We ran hybrid DFT (HSE06) on the (001) surface of CaGe(PO4)2 (C2/m) (ending in half a plane of Ca over O, from the bulk band edges) and found that its conduction band minimum below the vacuum level is -0.22 eV.

We ran hybrid DFT (HSE06) on the (112) facet of orthorhombic MgCrO₄ (Cmcm) (outermost layer O, subsurface O, O and CrO, from the bulk band edges) and found that its conduction band minimum below the vacuum level is 5.35 eV.